First-principles data

We ran PBEsol on HSE06 geometries on N on O's site next to interstitial H in monoclinic ZrO2 [P21/c] (charge -1, spin 1/2, on the O site with 3 Zr at a mean 2.09 Å, about C1 symmetry, nucleus: Zr with 7 O at 2.05 to 2.30 Å, 5.77 Å from the atom with the most spin) (remark: hardly checked against measurements for such a metal; this charge is never the stable one; the orbital term is left out, and may be large; the isotropic part lacks core polarization) and found that its ⁹¹Zr dipolar hyperfine term T (A∥ = a_iso + 2T) is 0.62 MHz.
When an O vacancy decorated with H and F near the interface of amorphous Al2O3 on amorphous InGaZnO4 (0.4 Å into the amorphous Al2O3 from interface 2) is calculated with r²SCAN (remark: one site in one model; this method missed its lab check), the equilibrium O-H bond length, charge state +2 is 0.969 Å, the harmonic ν(O-H) at charge state +2 is 3701 cm^-1, the anharmonic ν̃(O–H) stretch, charge state +2 is 3519 cm^-1, the harmonic O-D bond-stretching wavenumber, charge state q = +2 is 2694 cm^-1 and the anharmonic O-D stretching frequency, charge state +2 is 2597 cm^-1.
When a Zn atom (neighbours O at 1.92, 1.97, 2.00 and 2.00 Å; nearest metal Zn at 3.17 Å; 3.14 Å from the defect) at an O vacancy holding one H (charge 0; as H on metal; the missing O was bonded to 2 In and 1 Ga; nearest metals Ga at 1.8 Å, In at 2.0 Å, In at 3.0 Å, Zn at 3.1 Å and In at 3.8 Å) in amorphous InGaZnO4 with a low mass density of 4.75 g cm⁻³ is calculated with HSE06 on r2SCAN geometries (remark: a learned potential made the glass; this form is never the stable one in HSE06), the s contribution to the local spin moment in the PAW sphere is 0.002 electrons, the p-projected spin density integrated over the atomic PAW sphere is 0.002 electrons and the d-orbital spin population in the atom's PAW sphere is 0.002 electrons.
When the gas-phase ion-pair formation e⁻ + Ru(allyl)Cl(CO)3 → Ru(allyl)(CO)3⁺ + Cl⁻ + e⁻ is calculated with ωB97M-V//ωB97X-D3(BJ) (remark: not checked against measurements), the thermodynamic threshold energy at 0 K is 6.59 eV.
When YCu2Si2 [I4/mmm, tetragonal] is calculated with PBEsol + Boltzmann transport (remark: the same calculation in r2SCAN missed its lab check), the electron mean free path λ along a at 295 K, from the ρλ product and the phonon-limited resistivity is 17.7 nm, the electron mean free path in the c direction at 295 K, as the ρλ product over the electron-phonon resistivity is 15.4 nm, the current-weighted electron MFP along a at 295 K is 18.7 nm and the c-axis electron mean free path at 295 K (current-weighted average) is 16.4 nm.
We ran detailed balance with unit sticking on optB88-vdW//rev-vdW-DF2 on zinc adatom on the (110) surface of tungsten (remark: the same calculation in rev-vdW-DF2 missed its lab check on binding energies) and found that its log10(k_des/s⁻¹) at 200 °C is -1.2, its log10(k_des/s⁻¹) at 300 °C is 1.4 and its log10(k_des/s⁻¹) at 400 °C is 3.2.
We ran PBEsol on the antiphase boundary on (1 1 1) with displacement vector 1/2[1 -1 0] in L12 Al3Lu (remark: not checked against measurements) and found that its antiphase boundary energy is 0.616 J/m².
We ran r2SCAN on r2SCAN+rVV10 geometries on the reaction Si-C + H2O → Si-OH + H-C of one molecule with one Si-C bond in Si42C10O64 model of amorphous silicon oxycarbide containing 9 at.% carbon and no hydrogen (at one 2.05 Å bond picked for a low transition state, with the attacked Si bonded to 2 O and 2 C, and the leaving C to 4 Si at angles of 100°, 101° and 113° to the bond) (remark: not checked against measurements; the glass is a bond-switching model) and found that its energy of the pre-reaction complex relative to the gas-phase molecule and the bare glass is -0.25 eV.
We ran ωB97M-V//ωB97X-D3(BJ) on the entrance-channel complex of the gas-phase RhCl(PF3)2 + HI → RhI(PF3)2 + HCl protolysis (singlet) (remark: not checked against measurements) and found that its H − H(separated reactants) at 298 K is -79.6 kJ/mol.
When the reaction H* + H* → H2(g) (recombinative desorption) at two neighbouring atoms of a step's edge (Ge-H and Ge-H) on H/Si(001)-(2×1) with unrebonded SB-type steps (4.73 nm² cell) is calculated with rev-vdW-DF2//r2SCAN+rVV10 (remark: r2SCAN+rVV10 missed its lab check on barriers; a spin crossing wasn't calculated; a state with two lone dangling bonds may have a lower, spin-polarized form), the energy barrier is 1.58 eV and the reverse activation energy from the adsorbed products is 0.05 eV.
When Sc-substituted wurtzite AlN (33.3% cation-site substitution) ((0001) film at +2% biaxial strain, one quasi-random Al32Sc16N48 cell) is calculated with r2SCAN+rVV10, the mean Z* of Al normal to the c axis is 2.64 e, the mean BEC of Al along c is 2.82 e, the mean Z* of Sc normal to the c axis is 2.98 e, the mean BEC of Sc along c is 3.33 e, the mean Z* of N normal to the c axis is -2.76 e and the mean BEC of N along c is -2.99 e.
We ran HSE06 on r2SCAN geometries on an O atom (bonded to 2 In and 1 Zn; 2.67 Å from the defect) at an O vacancy holding one H (charge -1; as H on metal; the missing O was bonded to 4 In; nearest metals In at 1.9 Å, In at 2.0 Å, In at 2.3 Å, In at 2.3 Å and Ga at 3.5 Å) in amorphous multicomponent oxide with In, Ga and Zn cations in a mole ratio of 3:1:2 (remark: such values missed their lab check; a learned potential made the glass; metals trap two of the electrons, and in HSE06 such forms are almost never as stable as charge +1) and found that its C_Q(¹⁷O) is 5.80 MHz.
We ran ωB97M-V//ωB97X-D3(BJ) on gaseous WCl2 (name: tungsten dichloride) (remark: a ground state's spin is unsure) and found that its spin multiplicity of the lowest electronic state is 5.
When the reaction O-[C4H12NSi]* + MoCl5 → O-MoCl4* + [C4H12NSi]Cl* at a full inhibitor layer of bis(dimethylamino)dimethylsilane (bound by SiMe2(NMe2)2 + H* → SiC4H12N* + C2H7N; 1.9 per nm²), less one molecule per cell, on disordered RuO2 on Ru(0001) with an OH density of 3.8 nm⁻² (ruthenium native-oxide model) (1.57 nm² cell) is calculated with r2SCAN+rVV10 (remark: not checked against measurements; a lower path may exist; from a constrained structure, not a true saddle; its electronic state is in doubt; one patch of a glass that a learned potential made), the activation energy Ea referenced to the adsorbed state is 5.51 eV.
When Pt on Si's site in diamond cubic Si [Fd-3m] (charge -1, spin 1/2, about C1 symmetry, nucleus: Si with 4 Si at 2.34 to 2.36 Å, 3.86 Å from the atom with the most spin) is calculated with HSE06 (remark: not the lowest state that a search found; the ground state is unsure; the isotropic part lacks core polarization), the smallest-magnitude principal value of the ²⁹Si hyperfine tensor is -29.2 MHz, the ²⁹Si hyperfine parameter A2 (principal values ordered by magnitude) is -31.0 MHz and the largest-magnitude principal value of the ²⁹Si hyperfine tensor is -42.3 MHz.
We ran r2SCAN+rVV10 + transition-state theory with a kT/h prefactor on a near-interface Si dangling bond backed by three Si, HfO2 on Si(001) (0.7 Å into the Si from interface 2, the lower (001) face of Si against HfO2, total charge 0, reaction: Si• + HCl → Si-Cl + H) (remark: one path at one site in one model; the released atom ends up bonded, not free; the products have a lower arrangement; not checked against measurements) and found that its log10 of the ZPE-corrected reverse rate constant in s⁻¹ at 125 °C is 0.6 and its log10 of the ZPE-corrected reverse rate constant in s⁻¹ at 400 °C is 5.8.
We ran DD-RSH-CAM on interstitial Zn in α-quartz SiO2 [P3221] (remark: a lower state may be missing; the host's gap may be too wide; this method missed its lab check) and found that its transition level ε(2+/1+) measured from the VBM is 6.89 eV, its transition level ε(2+/1+) measured down from the CBM is 4.04 eV, its transition level ε(1+/0) measured from the VBM is 7.19 eV, its donor ionization energy (1+/0) is 3.74 eV, its transition level ε(0/2−) measured from the VBM is 9.21 eV and its transition level ε(0/2−) measured down from the CBM is 1.72 eV.
We ran ωB97X-D3(BJ) on the transition state of the gas-phase reaction Ru(C2H5)Cp(CO)2 + cyclo[OSiH2OSiH2] → Ru(OSiH2OSiH2CH2CH3)Cp(CO)2 (singlet path; second reactant: a molecular model of a siloxane ring of two Si; surface modeled: silica) and found that its breaking Ru–C bond length is 3.04 Å, its Ru-C Mayer bond order (breaking bond) is 0.09, its breaking Si–O bond length is 1.80 Å, its Si-O Mayer bond order (breaking bond) is 0.76, its Ru-O distance (forming bond) is 2.72 Å and its Mayer bond order of the developing ruthenium–oxygen bond is 0.14.
We ran PW6B95-D3(BJ)//ωB97X-D3(BJ) on the metathesis reaction ScBr3 + Al(CH3)3 → Sc(CH3)Br2 + Al(CH3)2Br in the gas phase (remark: not checked against measurements) and found that its ΔH_rxn at 298 K is 46.1 kJ/mol.
When the aqueous conversion of [Cu(C7H6N2)(H2O)2]⁺ (distorted T-shaped, singlet, ligand bound by 1 ring N, protonated at ring N) to [Cu(C7H6N2)(H2O)3]⁺ (tetrahedral, singlet, ligand bound by 1 ring N, protonated at ring N) (balanced by liquid water; ligand, in any protonation state: benzimidazole) is calculated with r2SCAN-D4/SMD//B3LYP-D4 with no outer waters (remark: not checked against measurements), the standard Gibbs free energy change at 25 °C is 11.8 kJ/mol.
When *Nb(CO)4 → *Nb(CO)3 + *CO on the Si-terminated (10-12) facet of NbSi2 is calculated with harmonic transition-state theory on rev-vdW-DF2 (remark: this method missed its lab check on barriers), the base-10 logarithm of the per-site reverse rate constant in s⁻¹ at 300 °C and unit coverages is 4.1.
We ran rev-vdW-DF2 on one Cs atom on free-standing monolayer 1H-TaS2 with one S vacancy in the upper face (remark: the same calculation in r2SCAN+rVV10 missed its lab check) and found that its ETS (through-sheet penetration, free atom = 0) is 5.00 eV, its formation energy of the pass-through transition state, referenced to bulk Cs is 5.72 eV and its energy relative to an adatom on the pristine sheet at the transition state for passing through is 8.61 eV.
When bis(cyclopentadienyl)dihydridomolybdenum adsorbed on a full inhibitor layer of acetylacetone (enol) (bound by Hacac → C5H7O2* + ½ H2; 3.4 per nm²) on clean TiN (100) facet (1.78 nm² cell) is calculated with r2SCAN+rVV10, the shortest intermolecular H···H contact (molecule to inhibitor) is 2.24 Å, the precursor Mo height relative to the top of the undisturbed layer (highest heavy atom) is 3.6 Å and the net molecular charge in the adsorbed state (Bader partitioning) is 0.00 e.
When an individual C atom on the (111) surface of Al is calculated with PBEsol (remark: not checked against measurements), the Eb of the adatom relative to the free atom (negative = bound) is -7.128 eV.